Compound	Space group	System	Method	Remark	Result	measured
Ag1 Al1 Na4 Sn2	#12	-	PBE	doubtful	N(E) within ~0.2 eV of EF 0.150 states/eV per atom	-
Fe2 In1 Rh3	#164	-1% biaxial strain in the (11-20) plane	PBEsol	-	(11-20) out-of-plane strain 0.941 %	-
Cu3 Ni1	#65	at 6 GPa	r2SCAN	-	longest Ni bond length in the first coordination shell 2.851 angstrom; volume change -3.124 %	-
Mg3 O4 Zn1	#65	-	PBEsol+D3(BJ)	-	lowest q = 0 optical phonon frequency ν_opt (minus sign if imaginary) 178.7 1/cm	-
Au1 Er1 Ga2 Ni1	#129	-	PBE	-	volume 18 Å³ per atom	-
C1 N2 Ta2 Ti1	#38	-	LDA	-	ΔEf -1.2 eV/atom	-
Pt1 S6 Se2 Sn3	#8	-	PET-MAD-S 1.6+D3(BJ) (machine-learned potential)	-	lowest q = 0 optical phonon frequency ν_opt (minus sign if imaginary) 28.15 1/cm	-
Fe1 Nb1 O6 Pb2	#123	-	PBE	-	N(E) within ~0.2 eV of EF 0.309 states/eV per atom; spin polarization near the Fermi level -43.36 %; largest local spin magnetic moment μ_spin 3.236 μ_B	PbFe0.5Nb0.5O3 (alloy, rhombohedral perovskite, R3): ordered moment = 0.8 μB (polycrystal, for Fe, 77 K, neutron diffraction)
In2 N1 P1	#187	-	vdW-DF-cx	doubtful	N(E) within ~0.2 eV of EF 0.215 states/eV per atom	-
Na2CuClBr2	P3m1	-	PET-OMat-S (machine-learned potential)	-	ΔEf -1.2 eV/atom	-
W3MoS8	P-6m2	-1.5% biaxial strain in the (0001) plane	PBE+D3(BJ)	without LO-TO splitting	ω_max(Γ) 473 1/cm	-
Cs2GeSnCl6	P4/mmm	-	PET-OMAD-S (machine-learned potential)	-	ΔEf -1.4 eV/atom	-